With DFT-PBE, we obtain for the (11-20) rhombohedral CdNiSe2 surface (space group No. 160) (8.2 Å thick film) an average DOS within approximately ±0.2 eV of the Fermi level of 0.767 states/eV per atom, a near-EF spin polarization of 11.56 % and a highest spin moment of any atom of 0.331 μB.